Crystal & Symmetry & System & Functional & Remark & Result \\
\hline
Ti4NbW3Cu4 & I4mm & - & PET-OMat-S (machine-learned potential) & - & Hill shear modulus 68.23 GPa; modulus of elasticity (Hill average) 179.9 GPa; frequency of the highest optical mode at Γ in the computed cell 273.0 cm^-1; alloy formation enthalpy from the P4/nmm parent compounds TiWCu and TiNbCu 0.733 meV atom⁻¹; Hill-averaged Poisson ratio 0.319; longitudinal sound velocity v$_{l}$ (polycrystalline) 5.051 km s⁻¹ \\
ZnCdW2Se8 & P2 & - & GGA-PBEsol & - & near-Fermi-level density of states (DOS, window half-width ≈ 0.4 eV) 0.425 states/eV per atom; alloy formation enthalpy from the Pnc2 parent compounds ZnWSe$_{4}$ and CdWSe$_{4}$ 3.432 meV atom⁻¹ \\
monoclinic Tl$_{2}$ReBr$_{6}$ & No. 12 & Br-site Se (site 1 of 2), 1 of 24 replaced & r2SCAN+rVV10 & not the ground state & net spin magnetisation per cell 11 Bohr magnetons; maximum spin magnetic moment on a single atom 2.124 Bohr magnetons \\
Sr2Pd4GeAs3 & P-4m2 & neutral Sr vacancy, 30-atom cell, from the pure elements & GGA-PBEsol & - & defect formation energy 3.89 eV \\
monoclinic Cs$_{2}$SnHg$_{2}$Te$_{4}$ & No. 12 & (010)-oriented surface, 9.4-Å-thick slab & WC & - & calculated band-gap energy 0.83 eV \\
orthorhombic B$_{2}$NP & No. 26 & (110)-oriented surface, 12.5-Å-thick slab & GGA-PBEsol & - & electron affinity χ 4.26 eV \\
A15 V$_{3}$Ir & - & vanadium-site Zr, 1 of 24 replaced & PET-OMat-S (machine-learned potential) & - & substitution energy 0.88 eV \\
hexagonal Ir$_{2}$B$_{3}$ & No. 194 & (10-10)-oriented surface, 10.7-Å-thick slab & vdW-DF2 & - & work function Φ 5.44 eV \\
monoclinic Fe$_{2}$Pd$_{8}$Ag & No. 12 & (100)-oriented surface, 13.2-Å-thick slab & HSE12 & doubtful: the result may have an error that comes from the set-up or the analysis & maximum spin magnetic moment on a single atom 3.899 Bohr magnetons \\
tetragonal Y$_{2}$CrAgC & No. 123 & neutral vacancy on the Y sublattice, periodic cell with 30 atoms & GGA-PBEsol & - & near-Fermi-level density of states (DOS, window half-width ≈ 0.4 eV) 0.649 states/eV per atom; degree of spin polarisation around E$_{F}$ -11.28 %; net spin magnetisation per cell 13.48 Bohr magnetons; maximum spin magnetic moment on a single atom 1.952 Bohr magnetons \\
tetragonal ZrVSb & No. 139 & (001)-oriented surface, 14.3-Å-thick slab & HSE06 hybrid DFT & - & near-Fermi-level density of states (DOS, window half-width ≈ 0.2 eV) 0.543 states/eV per atom \\
trigonal In$_{4}$P$_{3}$As & No. 156 & (11-20)-oriented surface, 6.3-Å-thick slab & HISS & - & calculated smallest valence-to-conduction band gap at the same k-point 2.105 eV \\
orthorhombic Co$_{6}$Pd$_{3}$PtNi$_{6}$ & No. 42 & - & EAM (force field) & - & bulk modulus K 178 GPa \\
rhombohedral LaRuPd$_{2}$Al$_{4}$ & No. 166 & neutral interstitial N, periodic cell with 32 atoms & HSE06 hybrid DFT & - & near-Fermi-level density of states (DOS, window half-width ≈ 0.4 eV) 0.282 states/eV per atom \\
tetragonal Ti$_{5}$InGa$_{2}$ & No. 140 & neutral antisite In on the Ti sublattice (14-fold site), periodic cell with 32 atoms & HSE06 hybrid DFT & - & near-Fermi-level density of states (DOS, window half-width ≈ 0.4 eV) 0.760 states/eV per atom \\
monoclinic Mo$_{7}$Ag & No. 12 & Ag-site Li, 1 of 4 replaced & WC & - & near-Fermi-level density of states (DOS, window half-width ≈ 0.4 eV) 0.734 states/eV per atom \\